F6LuY in No. 225; optB88-vdW; calculated band gap 6.35 eV